DFT results

Experimentally, TiO2 (rutile, P42/mnm) has a mean surface energy of 2.2 J/m² (anhydrous surface). According to r²SCAN, the (001) surface of TiO2 (space group Pnma, orthorhombic) (9.0 Å thick layer) has an E_surf of 0.8 J/m².
At the PBEsol level, CoWB (space group Pnma, orthorhombic) shows a formation energy per atom of -0.5 eV atom⁻¹.
At the PBE level, P substituting for C in HfTiC (space group R3m) (under +0.5% of biaxial strain in the (0001) plane, 14.3% P) shows an a of 3.215 Å, a lattice parameter c of 15.21 Å, an average distance from the impurity site to the 6 nearest atoms of 2.422 Å and a change in cell volume per atom of 1.263 %.
According to LDA, ordered FeSe0.125S0.125Te0.75 (space group Amm2, orthorhombic) (remark: doubtful: it includes the strain energy of another functional's geometry) has an alloy formation enthalpy from the I4mm parent compounds Fe4STe3 and Fe4SeTe3 of 1.894 meV/atom.
At the PBE level, a B dopant on a C site (B_C) in PdNa2C2 (space group P-3m1, trigonal) (1 in every 12 substituted) (remark: doubtful: it includes the strain energy of another functional's geometry) shows a substitution energy E_sub of 1.6 eV.
At the r²SCAN+rVV10 level, AlZr (space group P4/mmm, tetragonal) shows a density of electronic states g(E) within roughly 0.4 eV on either side of the Fermi level of 0.651 states/eV per atom, an unscreened plasma energy averaged over polarisation directions of 5.506 eV, a free-carrier plasma energy in the ab plane of 5.816 eV, a ħω_p,c of 4.829 eV, a product of resistivity and electron mean free path, averaged over directions of 9.637 10⁻¹⁶ Ω m² and a ρλ perpendicular to the c-axis of 8.561 10⁻¹⁶ Ω m².
At the PBEsol level, the (100) surface of ordered Ta0.5Nb0.5N (space group Imm2, orthorhombic) (5.9 Å thick layer) shows a WF of 4.2 eV.
At the LDA level, a sheet of SbNbSe4 (space group P2/m, monoclinic) (layer count 2) shows a density of electronic states g(E) within roughly 0.2 eV on either side of the Fermi level of 0.192 states/eV per atom.